Computed values

LDA run on Pb3S2Te (space group I4/mmm), -1.5% uniaxial strain along [001] finished: ⟨ε⊥⟩ = 0.100 %
PBE run on beta-silicon nitride (space group P63/m), +1.6% uniaxial strain along [0001] finished: ⟨ε⊥⟩ = -0.287 %